DFT results

crystal & space group & system & functional & remark & result \\
\hline
orthorhombic MoN & Pnma, #62 & zinc impurity atoms dissolved, Δμ$_i$ ≤ 0 and vacancy E$_f$ ≥ 0 as the only bounds on the rich limits, no limits from other compounds & r2SCAN & this method missed its lab check; the perfect host can distort, which makes this less sure; this route is in doubt & equilibrium activation energy for diffusion by the Mo vacancy mechanism, relative to its most stable site (Mo-rich limit) 3.50 eV; activation energy for Mo-vacancy-mediated diffusion at equilibrium under N-rich conditions, referenced to the most stable site 2.47 eV \\
hexagonal CMo & P-6m2, #187 & palladium impurity atoms dissolved, Δμ$_i$ ≤ 0 and vacancy E$_f$ ≥ 0 as the only bounds on the rich limits, no limits from other compounds & RPBE on r2SCAN geometries & the same calculation in r2SCAN missed its lab check & equilibrium activation energy for diffusion by the Mo vacancy mechanism, relative to its most stable site (Mo-rich limit) 7.98 eV; activation energy for Mo-vacancy-mediated diffusion at equilibrium under C-rich conditions, referenced to the most stable site 7.62 eV \\